First-principles data

Within rVV10, Ni(S) in gallium(II) sulfide (GaS) (R-3m, rhombohedral) (1 in 14) is found to have a substitution energy of 3.01 eV.
Sn substituting for Ti (site 1 of 2) in Ti4BiN2S (P-6m2) (1 in 16) was studied in r2SCAN, where its substitution energy equals 6.21 eV.
Ni(Cu) (site 2 of 2) in Cu3Zn (I4/mmm, tetragonal) (1 in 24) was studied in HSE06, where its substitution energy equals 0.04 eV.
Within MACE-MPA-0 (machine-learned potential), Bi(Pb) (site 2 of 7) in Pb7S3Se3Te (P1, triclinic) (1 in 14) is found to have a substitution energy of 0.59 eV.